DFT results

chemisorbed O on 1 ML Pt/Au(111) strained by +2%
functional: BEEF-vdW (VASP, free layers: 3, k points: 12, layers: 6, spin orbit: False)
O chemisorption energy at 1/4 ML: -1.51 eV
ω_⊥ of adsorbed O at θ = 1/4 ML: 316 cm-1

oxygen on Pd_ML/Pt(111) exposed to 1 L O2 at 450 K
functional: r2SCAN (VASP)
adsorption energy E_ads of the final O adatoms: -1.45 eV
average O adsorption energy: -1.45 eV

a Σ5(210) grain boundary in Cu with O in hole 3
functional: r2SCAN (CP2K, on a learned potential's structure, mesh ang: 28, transmission mesh ang: 130)
grain boundary specific resistivity: 1.249 fΩ m²

oxygen on a monolayer of Ru on Ir on Rh(111)
functional: r2SCAN (VASP, four layers)
O chemisorption energy at 1/4 ML: -2.96 eV
ω_⊥ of adsorbed O at θ = 1/4 ML: 503 cm-1

P for Ge in the film (site 11, with 6 Ti and 2 Si as neighbours) at a contact of amorphous Ti0.50(Si,Ge)0.50 on Si0.5Ge0.5, sample 10
functional: r2SCAN
ΔV on dopant incorporation: -3.52 Å3
energy left over after taking out the dopant atom: 0.00060 eV
magnitude of the residual volume change ΔV_res after dopant removal: 0.19 Å3

Se for Ge in the film (site 6, with 7 Ti and 2 Si as neighbours) at a contact of amorphous Ti0.62(Si,Ge)0.38 on Si0.5Ge0.5, sample 4
functional: HSE06 + spin-orbit coupling
ΔE_seg (bulk reference): -2.10 eV
change in n-type Schottky barrier height: -0.04 eV

Σ13 coincidence site lattice boundary on the (320) plane in copper
functional: r2SCAN
grain-boundary free volume: 0.282 Å
grain boundary specific resistivity: 0.121 fΩ m²

C in a void of the film (site 1, with no as neighbours) at a contact of amorphous Ti0.33Si0.67 on Si, sample 4
functional: r2SCAN (VASP, relaxed, force limit: 0.025)
ΔE_seg (bulk reference): 0.87 eV
change in n-type Schottky barrier height: -0.097 eV
ΔV on dopant incorporation: -4.26 Å3

selenium dopant replacing silicon at film site 2, next to 5 Ti and 3 Si atoms, in sample 1 of an amorphous Ti0.50Si0.50 contact to silicon
functional: r2SCAN
ΔV on dopant incorporation: 6.66 Å3
energy left over after taking out the dopant atom: 0.00058 eV
magnitude of the residual volume change ΔV_res after dopant removal: 0.20 Å3

oxygen on two atomic layers of rhenium supported on the (111) face of aluminum
functional: the mean of r2SCAN and BEEF-vdW
O chemisorption energy at 1/4 ML: -3.64 eV
adsorption energy E_ads of the O added between 1/4 and 1/2 ML: -3.64 eV
energy of adsorption of additional oxygen from 1/2 up to 1 monolayer coverage: -3.12 eV
Δφ(θ = 1/4 ML): -0.06 eV
ΔE_swap of the top two layers with O adsorbed: 0.00 eV atom⁻¹

Ge hopping along O-Si⁴⁺-O in amorphous SiO2, model A (around 30: Si-O-Si 127° and 132°)
functional: HSE06 (CP2K, on a learned potential's structure, spin orbit: False)
reaction energy of the hop: 1.42 eV

(10-15) grain boundary in ruthenium with carbon occupying interstitial position 1
functional: r2SCAN (CP2K, on a learned potential's structure, mesh ang: 28, transmission mesh ang: 130)
grain boundary specific resistivity: 0.61 fΩ m²

chemisorbed O on 1 ML Ru/Ir(111) strained by +8%
functional: the mean of r2SCAN and BEEF-vdW
O chemisorption energy at 1/4 ML: -3.40 eV
adsorption energy E_ads of the O added between 1/4 and 1/2 ML: -2.62 eV
Δφ(θ = 1/4 ML): 0.26 eV
ω_⊥ of adsorbed O at θ = 1/4 ML: 396 cm-1
ΔE_swap of the top two layers with O adsorbed: 0.17 eV atom⁻¹

Si hopping along O-Si⁴⁺-O at a Si(110)/SiO2 interface, model D (around 25: Si-O-Si 141° and 127°) at -0.1% strain
functional: HSE06
E_f (relative to the atom in c-Si): 3.41 eV
reaction energy of the hop: 0.770 eV
migration barrier: 3.06 eV

atomic oxygen on a +5% strained Ag(111) surface
functional: BEEF-vdW (VASP)
O chemisorption energy at 1/4 ML: -0.33 eV
adsorption energy E_ads of the O added between 1/4 and 1/2 ML: 0.44 eV

(10-11) GB in Ru with S substituting for Ru at the site of small Voronoi volume
functional: r2SCAN (CP2K, on a learned potential's structure, mesh ang: 28, transmission mesh ang: 130)
grain boundary specific resistivity: 0.768 fΩ m²